First-principles data

MnIrBe2 [Fm-3m, no. 225] was studied in r²SCAN, where its net spin moment equals 0.0 μB per atom.
Co2GaB [C2/m, no. 12] was studied in r²SCAN, where its net spin moment equals 0.0 μB per atom.
Within r²SCAN, CoNi4GeTe2 [R3m, no. 160] (remark: the magnetic order is undecided) is found to have a net spin moment of 0.0 μB per atom.
Within r²SCAN, ilmenite sodium antimonate [R-3, no. 148] is found to have a net spin moment of 0.0 μB per atom.
Ni9Ge [Pmmm, no. 47] was studied in r²SCAN (remark: the magnetic order is undecided), where its net spin moment equals 0.6 μB per atom.
Zn3TiO5 [Pca2_1, no. 29] was studied in r²SCAN, where its net spin moment equals 0.0 μB per atom.
Zr2Ge [P6222] was studied in r²SCAN, where its net spin moment equals 0.0 μB per atom.
Within r²SCAN, BaZn3O4 [P2_1, no. 4] is found to have a net spin moment of 0.0 μB per atom.
ScNbO3 [Pca21] was studied in r²SCAN+rVV10, where its net spin moment equals 0.0 μB per atom.
Within r²SCAN, YNb2O6 [Pnma] (remark: the magnetic order is undecided) is found to have a net spin moment of 0.1 μB per atom.
Within r²SCAN+rVV10, cuprostibite (dicopper antimonide) is found to have a net spin moment of 0.0 μB per atom.
Within r²SCAN+rVV10, MnNb3Se8 [P-3m1, no. 164] (remark: the magnetic order is undecided) is found to have a net spin moment of 0.0 μB per atom.